Calculated properties

compound; space group; case; functional; remark; result
trigonal Ta2BaO6; P-31m, #162; holes; HSE06 + SOC; -; "Seebeck coefficient at 300 K (doping 1e+18 per cm³) 507 μV/K; Seebeck coefficient at 300 K (doping 1e+19 per cm³) 312 μV/K; Seebeck coefficient at 300 K (doping 1e+20 per cm³) 137 μV/K; Seebeck coefficient at 300 K (doping 1e+21 per cm³) 72 μV/K"
ScAlCO; R-3m; electrons; r²SCAN + SOC; The undoped crystal's own electrons and holes change the coefficient by 10 μV/K or more up to 10¹⁸ per cm³ at 600 K and up to 10¹⁹ at 900 K, and the second set's often at heavier doping and lower temperature too. Those values hang on the gap, and on giving electrons and holes the same relaxation time. r2SCAN usually makes a gap too narrow. HSE06 gives these bands a gap of 1.18 eV; "Seebeck coefficient at 300 K (doping 1e+18 per cm³) -551 μV/K; Seebeck coefficient at 300 K (doping 1e+19 per cm³) -354 μV/K; Seebeck coefficient at 300 K (doping 1e+20 per cm³) -170 μV/K; Seebeck coefficient at 300 K (doping 1e+21 per cm³) -44 μV/K"
luzonite-type GaIn3As4; P-43m, #215; n-type carriers; HSE06 + SOC; -; "Seebeck coefficient at 300 K (doping 1e+18 per cm³) -104 μV/K; Seebeck coefficient at 300 K (doping 1e+19 per cm³) -34 μV/K"
stannite ZnCu2SiTe4; I-42m, #121; holes; HSE06 + SOC; -; "Seebeck coefficient at 300 K (doping 1e+18 per cm³) 417 μV/K; Seebeck coefficient at 300 K (doping 1e+19 per cm³) 233 μV/K; Seebeck coefficient at 300 K (doping 1e+20 per cm³) 85 μV/K; Seebeck coefficient at 300 K (doping 1e+21 per cm³) 30 μV/K"
hexagonal BeLiKF4; P63, #173; n-type carriers; HSE06 + SOC; -; "Seebeck coefficient at 300 K (doping 1e+18 per cm³) -438 μV/K; Seebeck coefficient at 300 K (doping 1e+19 per cm³) -245 μV/K; Seebeck coefficient at 300 K (doping 1e+20 per cm³) -87 μV/K"
orthorhombic LaRbF4; Pnma, #62; n-type carriers; r²SCAN + SOC; The electrons are so heavy that they may hop rather than move in bands, which the calculation assumes; "Seebeck coefficient at 300 K (doping 1e+18 per cm³) -855 μV/K; Seebeck coefficient at 300 K (doping 1e+19 per cm³) -656 μV/K; Seebeck coefficient at 300 K (doping 1e+20 per cm³) -458 μV/K; Seebeck coefficient at 300 K (doping 1e+21 per cm³) -257 μV/K"
rhombohedral TmRbS2; R-3m, #166; n-type carriers; r²SCAN + SOC; -; "Seebeck coefficient at 300 K (doping 1e+18 per cm³) -528 μV/K; Seebeck coefficient at 300 K (doping 1e+19 per cm³) -331 μV/K; Seebeck coefficient at 300 K (doping 1e+20 per cm³) -150 μV/K; Seebeck coefficient at 300 K (doping 1e+21 per cm³) -41 μV/K"
orthorhombic IrCuSiS4; Imma, #74; n-type carriers; HSE06 + SOC; -; "Seebeck coefficient at 300 K (doping 1e+18 per cm³) -395 μV/K; Seebeck coefficient at 300 K (doping 1e+19 per cm³) -207 μV/K; Seebeck coefficient at 300 K (doping 1e+20 per cm³) -72 μV/K"
beta-PbO; Pbcm; electrons; HSE06 + SOC; -; "Seebeck coefficient at 300 K (doping 1e+18 per cm³) -484 μV/K; Seebeck coefficient at 300 K (doping 1e+19 per cm³) -289 μV/K; Seebeck coefficient at 300 K (doping 1e+20 per cm³) -118 μV/K; Seebeck coefficient at 300 K (doping 1e+21 per cm³) -25 μV/K"
tetragonal GaInMgSe4; I-4, #82; holes; r²SCAN + SOC; -; "Seebeck coefficient at 300 K (doping 1e+18 per cm³) 610 μV/K; Seebeck coefficient at 300 K (doping 1e+19 per cm³) 413 μV/K; Seebeck coefficient at 300 K (doping 1e+20 per cm³) 224 μV/K; Seebeck coefficient at 300 K (doping 1e+21 per cm³) 83 μV/K"
C7H9N2NaO6; P-1; holes; HSE06 + SOC; -; "Seebeck coefficient at 300 K (doping 1e+18 per cm³) 701 μV/K; Seebeck coefficient at 300 K (doping 1e+19 per cm³) 503 μV/K; Seebeck coefficient at 300 K (doping 1e+20 per cm³) 303 μV/K; Seebeck coefficient at 300 K (doping 1e+21 per cm³) 93 μV/K"
orthorhombic Y4O4S3; Amm2, #38; holes; r²SCAN + SOC; -; "Seebeck coefficient at 300 K (doping 1e+18 per cm³) 527 μV/K; Seebeck coefficient at 300 K (doping 1e+19 per cm³) 330 μV/K; Seebeck coefficient at 300 K (doping 1e+20 per cm³) 151 μV/K; Seebeck coefficient at 300 K (doping 1e+21 per cm³) 38 μV/K"